Within r2SCAN+rVV10, the reaction O-GaMe2* + NH3 → O-GaMe(NH2)* + CH4 (co-reactant's ligand exchange; following O-H* + GaMe3 → O-GaMe2* + CH4; the grafted Ga is bonded to one O and one OH of the surface) on α-cristobalite SiO2(101) with 4.9 single silanols per nm² (1.63 nm² cell) is found to have a Ga-N distance at the transition state (a bond that the reaction forms) of 1.97 Å, a H-O distance at the transition state (a bond that the reaction forms) of 1.62 Å, a H-C distance at the transition state (a bond that the reaction forms) of 1.26 Å, a N-H distance at the transition state (a bond that the reaction breaks) of 1.06 Å, a O-H distance at the transition state (a bond that the reaction breaks) of 1.43 Å and a Ga-C distance at the transition state (a bond that the reaction breaks) of 2.20 Å.